compound	space group	case	theory	result	lab value
Ir$_{7}$Pt	Cmmm, #65	Co$_\text{Pt}$ center, substitution level 1/4	DFT-r2SCAN	lattice constant a 5.449 Å; lattice constant b 7.708 Å; unit-cell parameter c 5.449 Å; average distance from the dopant site to its 12 nearest neighbors 2.693 Å; atomic volume change ΔΩ/Ω$_{0}$ -0.770 %	-
SiGe	I-4m2	B substituting for Si (next to 2 Ge and 2 Si), 1 in 15	DFT-PBEsol	lattice constant a 3.885 Å; unit-cell parameter c 16.44 Å; average distance from the dopant site to its 4 nearest neighbors 2.090 Å; atomic volume change ΔΩ/Ω$_{0}$ -2.971 %	-
ordered Hf$_{0.5}$Ti$_{0.5}$O$_{2}$	Cm, #8	N$_\text{O}$ center (next to 1 Hf and 2 Ti), x_N = 12.5%	DFT-PBE	lattice constant a 13.04 Å; lattice constant b 3.891 Å; unit-cell parameter c 6.877 Å; average distance from the dopant site to its 3 nearest neighbors 2.122 Å; atomic volume change ΔΩ/Ω$_{0}$ 1.903 %	-
Ga$_{2}$InO$_{6}$Sc	R3, #146	Sn$_\text{In}$ center, substitution level 1/4	DFT-PBEsol	lattice constant a 5.227 Å; unit-cell parameter c 13.95 Å; average distance from the dopant site to its 6 nearest neighbors 2.143 Å; atomic volume change ΔΩ/Ω$_{0}$ 0.998 %	-
titanium disulphide	P$\bar{3}$m1, #164	-	PBE+D3(BJ)	lattice constant a 3.357 Å; unit-cell parameter c 5.512 Å; calculated density 3.458 g cm⁻³; mean nearest-neighbor separation 2.408 Å; mean interlayer distance 5.512 Å	a = 3.4, c = 5.69 Å (CdI2 type), density = 3.242 g/cm³ (CdI2 type, single crystal, measured density)
δ-Al3Ni2	P-3m1	-	DFT-PBE	lattice constant a 4.042 Å; unit-cell parameter c 4.906 Å; calculated density 4.744 g cm⁻³; mean nearest-neighbor separation 2.444 Å; shortest interatomic distance 2.442 Å	a = 4.04 Å (δ, hP5), density = 4.787 g/cm³ (X-ray)
GeCr2SiTe6	R3	Sn substituting for Cr (site 1 of 2), 1 in 6	rev-vdW-DF2	lattice constant a 6.929 Å; unit-cell parameter c 20.43 Å; average distance from the dopant site to its 6 nearest neighbors 3.039 Å; atomic volume change ΔΩ/Ω$_{0}$ 2.725 %	-
ordered Cd$_{0.5}$Hg$_{0.5}$S$_{0.5}$Se$_{0.5}$	Pmm2, #25	-	DFT-PBEsol	lattice constant a 4.227 Å; lattice constant b 4.234 Å; unit-cell parameter c 5.969 Å	-